Simulation summary

crystal  symmetry  system  functional  remark  result
Bi(BF₄)₃  P6₃/m, No. 176  point defect Hᵢ  r2SCAN with HSE06 band edges  -  number of unpaired spins in charge state +1 0.00; number of unpaired spins in charge state 0 1; number of unpaired spins in charge state -1 0.00
Ti2Pd2AlSb  I-42d  Ti vacancy  r2SCAN with HSE06 band edges  further charges may be stable  number of unpaired spins in charge state -3 1; number of unpaired spins in charge state -4 0.00
trigonal yttrium oxysulfide  -  point defect Oᵢ  r2SCAN with HSE06 band edges  -  number of unpaired spins in charge state +2 0.00; number of unpaired spins in charge state +1 1; number of unpaired spins in charge state 0 0.00; number of unpaired spins in charge state -2 0.00
tetragonal strontium stannate  I4/mcm, No. 140  point defect Li_Sr  r2SCAN with HSE06 band edges  -  number of unpaired spins in charge state +1 0.00; number of unpaired spins in charge state 0 1; number of unpaired spins in charge state -1 0.00
ZnAlSbTe  R3m, No. 160  point defect V_Al  r2SCAN+rVV10 with HSE06 band edges  further charges may be stable  number of unpaired spins in charge state +1 0.00; number of unpaired spins in charge state -2 1; number of unpaired spins in charge state -3 0.00
Mg3CdTe4  P-4m2  Al on Mg's site, site 2f at 0.5 0.5 0.25  r2SCAN+rVV10 with HSE06 band edges  -  number of unpaired spins in charge state +1 0.00; number of unpaired spins in charge state 0 1; number of unpaired spins in charge state -1 0.00
BiIn₂GaS₆ (bismuth indium gallium sulfide)  P2₁/m, No. 11  point defect Ga_In, Wyckoff 2e, x = 0.24, y = 0.25, z = 0.78  r2SCAN+rVV10 with HSE06 band edges  -  number of unpaired spins in charge state +1 1; number of unpaired spins in charge state 0 0.00; number of unpaired spins in charge state -1 1
Zr₂Pt₂GaSb (zirconium platinum gallium antimonide)  I-42d, No. 122  point defect V_Pt  r2SCAN with HSE06 band edges  -  number of unpaired spins in charge state 0 0.00; number of unpaired spins in charge state -1 1
Zn2SiO4-III  Pnma  Li on Zn's site  r2SCAN with HSE06 band edges  further charges may be stable  number of unpaired spins in charge state 0 1; number of unpaired spins in charge state -1 0.00
B8 barium oxide  -  point defect V_O  r2SCAN with HSE06 band edges  further charges may be stable  number of unpaired spins in charge state +2 0.00; number of unpaired spins in charge state +1 1; number of unpaired spins in charge state 0 0.00
fergusonite LuNbO4  C2/c  Lu vacancy  r2SCAN with HSE06 band edges  further charges may be stable  number of unpaired spins in charge state +2 1; number of unpaired spins in charge state +1 2; number of unpaired spins in charge state 0 1; number of unpaired spins in charge state -1 0.00; number of unpaired spins in charge state -3 0.00
C12H10Cl2CsN2O4  P-1  H vacancy, site 2i at 0.12 0.62 0.37  r2SCAN+rVV10 with HSE06 band edges  -  number of unpaired spins in charge state +1 0.00; number of unpaired spins in charge state 0 1
Mg₂InSbN₄  Pmn2₁, No. 31  point defect V_Mg  r2SCAN with HSE06 band edges  further charges may be stable  number of unpaired spins in charge state +3 1; number of unpaired spins in charge state +2 0.00; number of unpaired spins in charge state 0 0.00; number of unpaired spins in charge state -2 0.00
ordered In₀.₅Al₀.₅Sb  R3m, No. 160  point defect V_Sb, at (0, 0, 0.62), Wyckoff 3a  r2SCAN+rVV10 with HSE06 band edges  further charges may be stable  number of unpaired spins in charge state +1 0.00; number of unpaired spins in charge state 0 1; number of unpaired spins in charge state -1 0.00; number of unpaired spins in charge state -2 1; number of unpaired spins in charge state -3 0.00
Sr₂Sn intermetallic  Pnma, No. 62  point defect Snᵢ  r2SCAN with HSE06 band edges  -  number of unpaired spins in charge state +1 1; number of unpaired spins in charge state -1 1; number of unpaired spins in charge state -2 0.00
Ca3Ga2N4  C2/c  Ga vacancy  r2SCAN with HSE06 band edges  further charges may be stable  number of unpaired spins in charge state -2 1; number of unpaired spins in charge state -3 0.00
PtP₂S₆  C2, No. 5  point defect Hᵢ  r2SCAN+rVV10 with HSE06 band edges  -  number of unpaired spins in charge state +1 0.00; number of unpaired spins in charge state 0 1; number of unpaired spins in charge state -1 0.00
V₂O₃(SeO₄)₂  C2/c, No. 15  point defect N_O, 8f lattice site located at 0.24, 0.15, 0.28  r2SCAN with HSE06 band edges  -  number of unpaired spins in charge state +3 0.00; number of unpaired spins in charge state +2 1; number of unpaired spins in charge state +1 0.00; number of unpaired spins in charge state 0 1; number of unpaired spins in charge state -1 0.00
ordered Ga₀.₇₅Al₀.₂₅N  Pm, No. 6  point defect C_N, at (0.88, 0, 0.67), Wyckoff 1a  r2SCAN with HSE06 band edges  -  number of unpaired spins in charge state +1 2; number of unpaired spins in charge state 0 1; number of unpaired spins in charge state -1 0.00
double perovskite strontium yttrium tantalate  -  point defect W_Ta  r2SCAN with HSE06 band edges  further charges may be stable  number of unpaired spins in charge state +1 0.00; number of unpaired spins in charge state 0 1; number of unpaired spins in charge state -1 2; number of unpaired spins in charge state -2 3
sanmartinite (zinc tungstate)  -  point defect Hᵢ  r2SCAN with HSE06 band edges  further charges may be stable  number of unpaired spins in charge state +1 0.00; number of unpaired spins in charge state 0 1
tin disulfide  R-3m, No. 166  point defect Cl_S, multiplicity 6, Wyckoff letter c, fractional position 0, 0, 0.36  r2SCAN+rVV10 with HSE06 band edges  further charges may be stable  number of unpaired spins in charge state +1 0.00; number of unpaired spins in charge state 0 1
C₁₁H₁₆Cl₃N₅Pd  P-1, No. 2  point defect Se_Cl, Wyckoff 2i, at 0.05 0.89 0.79 in direct coordinates  r2SCAN+rVV10 with HSE06 band edges  -  number of unpaired spins in charge state +1 2; number of unpaired spins in charge state 0 1; number of unpaired spins in charge state -1 0.00
zinc-blende CdTe  F-43m  Ag on Cd's site  r2SCAN+rVV10 with HSE06 band edges  -  number of unpaired spins in charge state 0 1; number of unpaired spins in charge state -1 0.00
2H-tungsten diselenide  -  point defect La_W  r2SCAN+rVV10 with HSE06 band edges  further charges may be stable  number of unpaired spins in charge state 0 1; number of unpaired spins in charge state -1 2; number of unpaired spins in charge state -2 1
β-mercury sulfide  -  point defect Ag_Hg  r2SCAN+rVV10 with HSE06 band edges  -  number of unpaired spins in charge state 0 1; number of unpaired spins in charge state -1 0.00
La₂Zn₂O₅ (lanthanum zinc oxide)  Pnma, No. 62  point defect Laᵢ  r2SCAN with HSE06 band edges  further charges may be stable  number of unpaired spins in charge state +3 0.00; number of unpaired spins in charge state +2 1
Er3CuSnS7  P63  Al on Sn's site  r2SCAN with HSE06 band edges  further charges may be stable  number of unpaired spins in charge state 0 1; number of unpaired spins in charge state -1 0.00
Nb₂MoO₈ (niobium molybdenum oxide)  P1, No. 1  point defect Mo_Nb, at (0, 0, 0), Wyckoff 1a  r2SCAN with HSE06 band edges  further charges may be stable; Its formation energy is below zero at every Fermi level, so either the crystal takes up this defect in bulk, or a competing phase that would limit it isn't listed  number of unpaired spins in charge state +1 0.00; number of unpaired spins in charge state 0 1
feldspar-type SrGa₂Si₂O₈  -  point defect Mg_Ga, 8f lattice site located at 0.13, 0.07, 0.88  r2SCAN with HSE06 band edges  further charges may be stable  number of unpaired spins in charge state 0 1; number of unpaired spins in charge state -1 0.00
BaMgBiF (barium magnesium bismuth fluoride)  P4/nmm, No. 129  point defect Co_Mg  r2SCAN+rVV10 with HSE06 band edges  -  number of unpaired spins in charge state 0 3; number of unpaired spins in charge state -1 2
skutterudite Co₂Ge₃Te₃  -  point defect O_Te, 18f lattice site located at 0.05, 0.6, 0.6  r2SCAN with HSE06 band edges  further charges may be stable  number of unpaired spins in charge state 0 0.00; number of unpaired spins in charge state -1 1